Simulation summary

At the r2SCAN level, GeSi4C5 in I-4 shows a hole effective mass (harmonic mean over directions) of 0.455 m₀, a Voigt–Reuss–Hill shear modulus of 195.1 GPa, a Young's modulus (Voigt–Reuss–Hill average) of 451.5 GPa, a stiffness matrix element C11 of 440.8 GPa and a stiffness matrix element C12 of 88.17 GPa.
At the PET-OMat-S (machine-learned potential) level, YAgSn2S4 in P2/m shows a lowest zone-center optical phonon frequency (negative if imaginary) of -29.79 cm-1.
According to BLYP, NbVFe in Imma ((010) biaxial strain, ε = -2.4%) has a mean density of states in a window of roughly ±0.2 eV centred on EF of 1.211 states/eV per atom.
According to PBEsol, Pt8NiPd in P4/m ((001) biaxial strain, ε = -1.6%) has a mean density of states in a window of roughly ±0.2 eV centred on EF of 1.674 states/eV per atom, a spin polarisation in the vicinity of the Fermi level of -13.72 %, a maximum local spin moment of 0.595 Bohr magnetons, a strain energy of 6.669 meV atom⁻¹ and a direction-averaged in-plane stress σip (positive for tension) of -4.851 GPa.